| crystal | symmetry | case | method | work function [eV] |
|---|---|---|---|---|
| orthorhombic TaMoO4 | Cmmm, no. 65 | (100) surface plane, 10.4 Å film | HISS | 4.34 |